DFT results

compound & space group & case & lab value & functional & remark & result \\
\hline
LaRhSb2 & P4/nmm & - & - & PBEsol & - & electronic density of states near the Fermi level (within about 0.2 eV) 0.701 states/eV per atom; isotropic shear modulus μ (Hill approximation) 38.87 GPa; VRH Young's modulus 100.1 GPa; C$_{11}$ 127.5 GPa; C$_{12}$ 51.08 GPa; C$_{13}$ 64.14 GPa \\
MnAl & Pm-3m & - & MnAl (τ, P4/mmm): ordered moment = 1.94 μB (for Mn) & optB86b-vdW & - & electronic density of states near the Fermi level (within about 0.2 eV) 1.193 states/eV per atom; average v$_{F}$ 2.308 10⁵ m/s; spin polarisation of the electronic states near the Fermi level -63.75 %; maximum site-projected spin moment 1.988 Bohr magnetons \\
Mg4CuO5 & I4/mmm & (110) surface, 6.3 Å film & - & r2SCAN & - & electronic density of states near the Fermi level (within about 0.2 eV) 0.109 states/eV per atom; spin polarisation of the electronic states near the Fermi level -99.97 %; maximum site-projected spin moment 0.761 Bohr magnetons \\
intermetallic MgPdAuZn & - & (110) slab, approximately 13 Å thick, with Ag on the outermost Au sites & - & BEEF-vdW & - & electronic density of states near the Fermi level (within about 0.2 eV) 0.386 states/eV per atom \\
rutile MoO$_{2}$(110) slab & #136 & slab thickness = 13.1 Å & - & r2SCAN & - & electronic density of states near the Fermi level (within about 0.2 eV) 0.282 states/eV per atom; spin polarisation of the electronic states near the Fermi level 98.83 %; maximum site-projected spin moment 1.441 Bohr magnetons \\
intermetallic MoRhCo$_{2}$(11$\bar{2}$0) slab & #156 & slab thickness = 8.0 Å & - & r2SCAN & - & electronic density of states near the Fermi level (within about 0.2 eV) 0.942 states/eV per atom; spin polarisation of the electronic states near the Fermi level -22.61 %; maximum site-projected spin moment 2.164 Bohr magnetons \\
intermetallic Sc$_{3}$Pt$_{4}$In(10$\bar{1}$0) slab & #166 & slab thickness = 4.0 Å & - & r2SCAN+SOC & - & electronic density of states near the Fermi level (within about 0.2 eV) 0.609 states/eV per atom \\
intermetallic Ru$_{4}$Ir$_{5}$(110) slab & #139 & slab thickness = 11.4 Å & - & r2SCAN+SOC & - & electronic density of states near the Fermi level (within about 0.2 eV) 1.136 states/eV per atom \\
intermetallic BaMgPt$_{2}$Al(100) slab & #119 & slab thickness = 8.6 Å & - & HSE06 & doubtful & electronic density of states near the Fermi level (within about 0.2 eV) 0.399 states/eV per atom \\
VPdS2 & P-6m2 & (11-20) surface, 9.2 Å film & - & r2SCAN+SOC & - & electronic density of states near the Fermi level (within about 0.2 eV) 0.569 states/eV per atom \\
intermetallic ScW(001) slab & #129 & slab thickness = 15.0 Å & - & r2SCAN+SOC & - & electronic density of states near the Fermi level (within about 0.2 eV) 0.752 states/eV per atom \\
intermetallic Ti$_{3}$Nb$_{2}$Ru$_{5}$ & #10 & - & - & HSE06 & - & electronic density of states near the Fermi level (within about 0.2 eV) 0.415 states/eV per atom \\